First-principles data

When TiSiO4 in I41md is calculated with rigid-ion Morse (force field) (remark: doubtful: the cell and its end members may not have kept one structure), the ΔE_mix vs. P42/mnm TiO2 and P42/mnm SiO2 is 55.86 meV per atom.

When fcc Pd is calculated with DFT (LDA), the D(E) averaged from about 0.2 eV below to about 0.2 eV above EF is 2.280 states/eV per atom and the avg. Fermi velocity vF is 2.881 10⁵ m/s.

When the (010) face of Sc2CuGe2 in C2/m (thickness t = 6.0 Å) is calculated with DFT-PBEsol, the D(E) averaged from about 0.2 eV below to about 0.2 eV above EF is 0.692 states/eV per atom.

We ran optB88-vdW on the (11-20) face of BaAg2 in P6/mmm (thickness t = 14.4 Å) and found that its D(E) averaged from about 0.2 eV below to about 0.2 eV above EF is 0.344 states/eV per atom.